Calculated properties

[a mean-field microkinetic model on rev-vdW-DF2 (worse than guessing on published processes)] thermal ALD of CoSi₂ on Si-terminated CoSi₂(111) using CoCl₂, SiHCl₃ and H₂ in sequence, doses: 10 Pa for 2 s then 100 Pa for 10 s then 100 Pa for 10 s, with 5 s purges (remark: this model missed its lab check; growth from the precursor alone may be false; some by-products' volatility is assumed; saturation is unsure, as dense layers rebuild the surface; self-limited growth, off the film's composition; the amount may depend on the film's assumed reach): net Co deposition per ALD cycle at 300 °C = 14 atoms/nm², net Si deposition per ALD cycle at 300 °C = 6.3 atoms/nm²